DFT results

[PBE] BP (space group R-3m), (11-20) surface, 8.1 Å film: ionization energy = 5.38 eV
[revPBE] HfNI, sheet, under -2% of biaxial strain in its plane: ionization energy = 4.43 eV
[r2SCAN+D3(BJ)-ATM] Zr8N8Cl6IBr, 2D sheet (remark: doubtful): ionization energy = 6.81 eV
[HSE06@PBE] InGaPAs (010) surface (space group Cm, No. 8), 4.1 Å film: ionization energy = 5.70 eV
[r2SCAN] SiO2 (010) surface (space group Pna21, No. 33), 17.8 Å film: ionization energy = 8.26 eV; vs measured: SiO2 (amorphous): ionisation energy 9.4 eV
[PBEsol] ordered Ga0.5Al0.5N (110) surface (space group P4/mmm, No. 123), 12.4 Å film: ionization energy = 4.40 eV
[r2SCAN+rVV10] GeBi2Te4 (space group R-3m, No. 166), 2D sheet, 1 layer: ionization energy = 5.36 eV
[HSE06@PBE] Si (110) surface, 9.6 Å film, hydrogen-capped: ionization energy = 5.06 eV
[PW91] MgSe, thin (11-20)-oriented layer, about 8 Å thick, with Te for the outermost Se: ionization energy = 6.15 eV
[r2SCAN] 1T-PtSe2, 2D sheet, 1 layer: ionization energy = 5.95 eV
[PBE] zincblende CdO (110) surface, 5.5 Å film: ionization energy = 5.59 eV
[PBE+D4] wurtzite ZnTe (space group P63mc), (10-10) surface, 7.4 Å film: ionization energy = 5.12 eV; vs measured: ZnTe (phase not stated): ionisation energy 5.76 eV (photothreshold)